Simulation summary

FeB-type ZrGe(100) slab, Ge termination above Zr; r2SCAN; out-of-plane displacement of outer germanium atoms (positive away from the slab centre) -0.03 Å
LaCa2SrTe4(10-1) slab [#10], CaLaTe2 termination above SrCaTe2; r2SCAN+rVV10; vacuum work function 2.55 eV
YScO3 [Pnma], O vacancy, site 8d at 0.19 0.57 0.69, in the growth that favours it most; r2SCAN with HSE06 band edges (remark: further charges may be stable); formation energy E_f of the defect with charge +2 for a Fermi level at the top of the valence band -6.74 eV; formation energy E_f of the defect with charge +1 for a Fermi level at the top of the valence band -3.49 eV; formation energy E_f of the defect with charge 0 for a Fermi level at the top of the valence band 0.55 eV; formation energy E_f of the defect with charge -1 for a Fermi level at the top of the valence band 5.86 eV; formation energy E_f of the defect with charge -2 for a Fermi level at the top of the valence band 11.48 eV
InCo2Sm [#51], neutral Co monovacancy (V(Co)), Wyckoff position 2e at (0.25, 0, 0.92), Co-rich limit; r2SCAN; formation energy E_f 1.02 eV